With SevenNet-0+D3(BJ) (machine-learned potential), we obtain for TiSn2Si3O12 (P2) a bulk modulus of 23 GPa.
Calculations on an aluminum-on-manganese substitution (Al_{Mn}) in MnSe (R-3m) (1 in 14) with PBE yield a lattice parameter a of 3.804 angstrom, a c-axis lattice parameter of 9.378 angstrom, an average distance from the dopant site to its 6 nearest neighbors of 2.647 angstrom and a change in average atomic volume of -0.335 %.
With PW91, we obtain for S substituting for Cl in Na3OCl (Pm-3m) (1 in 8) (remark: doubtful: it includes the strain energy of another functional's geometry) a substitution energy E_sub of 2.40 eV.
With LDA, we obtain for the neutral copper interstitial (Cu_{i}) in CuPt-ordered Ga2PAs (28-atom cell, from the pure elements) (remark: doubtful: it includes the strain energy of another functional's geometry) an E_form of 1.90 eV.
With RPBE, we obtain for the (100) surface plane of Al3PAs2 (I-4m2) (7.9 Å film) a theoretical minimum direct band gap of 1.677 eV.
Calculations on InAl2N3 (Cm) with r2SCAN yield a theoretical largest energy gap near the Fermi level of 2.390 eV and a theoretical energy gap between occupied and unoccupied states of 2.390 eV.
Calculations on the (11-20) surface of AlB2-type CaGa2 (P6/mmm) (4.3 Å film) with r2SCAN yield a workfunction of 3.46 eV.
With PBEsol+D3(BJ), we obtain for a nanosheet of CdZnCl4 (C2/m) (2 layers) an EA of 3.51 eV.